First-principles data

With PBE+U, we obtain for Ba$_{2}$Mn$_{6}$O$_{13}$ (C2/m, #12) a mean atomic volume of 12.7 Å3/atom. With optB88-vdW, we obtain for Mn$_{2}$TeSe (P3m1, #156) (ferromagnetic configuration) a maximum atom-resolved spin moment of 4.741 μB.